D022 TaNi3 [I4/mmm] by DFT-HSE06 → calculated band gap 0.00 eV
Ti3Ga(111) surface [Pm-3m, No. 221], 9.2 Å thick by DFT (LDA) → density of states within about 0.2 eV of the Fermi level 1.567 states/eV per atom
MgHgS2 [R-3m], (11-20) surface, 7.9 Å film by TASK → electron affinity 3.08 eV
Cr15Co [Pm-3m] by DFT-r2SCAN (remark: doubtful) → lattice constant a 5.896 Å
ordered CdSe0.75Te0.25 [Pm, No. 6] by DFT-HSE06 → calculated widest gap near the Fermi level 1.224 eV, calculated gap between filled and empty levels 1.224 eV
Sc2Ni3Si [P6_3/mmc, No. 194] by PET-OMat-S (machine-learned potential) → shear modulus (Hill average) 78.45 GPa, Young's modulus (Hill average) 198.4 GPa, elastic constant C11 265.9 GPa, elastic constant C12 70.04 GPa, elastic constant C13 78.12 GPa, elastic constant C33 278.9 GPa
MgTiZn2 [P4/mmm], Li substituting for Zn, 1 in 16 by optB88-vdW → density of states within about 0.4 eV of the Fermi level 0.604 states/eV per atom
NaMnBi [P4/nmm, No. 129], Mn_i (q = 0), supercell size: 24 atoms by DFT-r2SCAN (remark: doubtful: the moment doesn't fit the electron count, so bands are partly filled on this k-mesh) → net spin moment of the cell 4.213 μB, largest spin moment on one atom 4.055 μB
MnFe7(010) surface [Cmmm, No. 65], 7.9 Å thick by DFT-PBEsol → mean distance to the nearest neighbour 2.388 Å, distance between the film's outermost nuclei 5.899 Å, shortest distance between two atoms 2.349 Å
PrCuSb2(100) surface [P4/nmm, No. 129], 4.3 Å thick by rVV10+U → density of states within about 0.2 eV of the Fermi level 0.622 states/eV per atom, spin polarisation near the Fermi level 16.85 %, largest spin moment on one atom 2.003 μB
ordered InAs0.25Sb0.75 [Pm, No. 6], Vac_As (q = 0), 32-atom host supercell, chemical potentials taken from the elemental phases by DFT-r2SCAN → formation energy 2.71 eV
In7P3As4 [R3, No. 146], Si_P, 1/6 substitution by DFT-HSE06 (remark: doubtful) → net spin moment of the cell 0.250 μB, largest spin moment on one atom 0.043 μB
LaZn3Ge [Fmm2, No. 42] by DFT-PBEsol → density of states within about 0.4 eV of the Fermi level 0.281 states/eV per atom, shear modulus (Hill average) 54.55 GPa, Young's modulus (Hill average) 134.7 GPa, Poisson's ratio (Hill average) 0.234, longitudinal speed of sound in a polycrystal 4.660 km/s, transverse speed of sound in a polycrystal 2.745 km/s
eta-Mn3N2(101) surface, 5.4 Å thick by DFT-r2SCAN (remark: not the ground state; doubtful: the run may have ended in a false, metastable or unconverged electronic or spin state) → net magnetic moment 1.56 μB per atom
Sc8AgAu3Hg2Al2 [Cm, No. 8] by DFT-HSE06 → density of states within about 0.4 eV of the Fermi level 0.512 states/eV per atom, energy of mixing from Sc4Ag2HgAl and Sc4Au2HgAl in the R-3m structure -1.798 meV/atom
LaYPdCu [F-43m, No. 216], Ag_Cu, 1/8 substitution by optPBE-vdW (remark: doubtful: it includes the strain energy of another functional's geometry) → substitution energy -0.14 eV
SrNi2Ga2(100) surface [P4/nmm, No. 129], 8.4 Å thick by DFT-HSE06 → density of states within about 0.2 eV of the Fermi level 0.411 states/eV per atom
Co4Ga3Ge [P4/mmm, No. 123] by DFT-r2SCAN → density of states within about 0.2 eV of the Fermi level 0.410 states/eV per atom, spin polarisation near the Fermi level 27.10 %, largest spin moment on one atom 0.777 μB
Mg5Sb(100) surface [Cmmm, No. 65], 11.1 Å thick by DFT (LDA) (remark: doubtful: it includes the strain energy of another functional's geometry) → surface energy 0.78 J/m²
hcp Sn(0001) surface, 10.6 Å thick by DFT-r2SCAN (remark: doubtful: it includes the strain energy of another functional's geometry) → surface energy 0.29 J/m² [experimental value: Sn (I41/amd): mean surface energy 0.673 J/m² (at melting point, in vacuum, zero creep)]
Si6C5Ge [C222, No. 21], Ge_Si (q = 0) (3-fold site), 72-atom host supercell, chemical potentials taken from the elemental phases by DFT (LDA) (remark: doubtful: it includes the strain energy of another functional's geometry) → formation energy 0.81 eV
VMo2(001) surface [I4/mmm, No. 139], 13.8 Å thick by DFT-r2SCAN → surface energy 3.81 J/m²
SrMgSn(001) surface [Pnma, No. 62], 13.1 Å thick by DFT-HSE06 → electron affinity 2.07 eV
MgH4O2I2 [C2/m, No. 12], Se_I, 1/6 substitution by r2SCAN+D3(BJ) (remark: doubtful: it includes the strain energy of another functional's geometry) → substitution energy 2.24 eV
H2MnAsO5 [C2/c, No. 15], Vac_O (q = 0) (next to 1 As and 1 Mn), supercell size: 36 atoms by DFT-HSE06 (remark: not the ground state) → calculated widest gap near the Fermi level 2.137 eV, calculated gap between filled and empty levels 2.137 eV, net spin moment of the cell 16 μB, largest spin moment on one atom 3.489 μB
Mo4S4Se3Te [Cm, No. 8] by PBEsol0 → calculated widest gap near the Fermi level 1.736 eV, calculated gap between filled and empty levels 1.736 eV
GeSi5 [P-6m2, No. 187], As_Si (site 2 of 5), 1/40 substitution by DFT-HSE06 → calculated gap between filled and empty levels 0.000 eV
Zr2Al2Si2C5 [R-3m, No. 166] by HISS → density of states within about 0.4 eV of the Fermi level 0.093 states/eV per atom, shear modulus (Hill average) 159.8 GPa, Young's modulus (Hill average) 384.1 GPa, elastic constant C11 456.2 GPa, elastic constant C12 147.9 GPa, elastic constant C13 101.4 GPa
1T-PtTe2 by rSCAN → density of states within about 0.4 eV of the Fermi level 0.360 states/eV per atom
RbLiH2Br2Cl2 [C2, No. 5] by PBEsol+D3 → volume 23.5 Å³ per atom
CaMg3Zn [P21/m], (010) surface, 4.3 Å film by r2SCAN+D3(BJ) (remark: doubtful) → density of states within about 0.2 eV of the Fermi level 0.690 states/eV per atom
NbRhCo4 [F-43m, No. 216] by DFT-PBEsol → lattice constant a 6.596 Å